Calculated properties

rock-salt PbSe (Fm-3m), at 1 GPa by r²SCAN => electron effective mass 0.15 m₀; vs expt.: PbSe (Fm-3m) at ambient pressure: electron mass = 0.07 m_e (300 K)
rhenium iridium copper nitride (ReIrCu₂N₆) (R-3, rhombohedral), under 12 GPa by GGA-PBEsol => average DOS within approximately ±0.2 eV of the Fermi level 0.560 states/eV per atom
W4Se5Te3 (P3m1), +0.75% biaxial strain in the (0001) plane by PET-MAD-S 1.6+D3(BJ) (machine-learned potential) => volume per atom 22.6 A^3/atom
Hg-Bi compound Hg₃Bi₂ (Pn-3m, cubic) by PET-MAD-S 1.6 (machine-learned potential) => lowest optical phonon frequency at Γ (imaginary shown as negative) -25.27 cm-1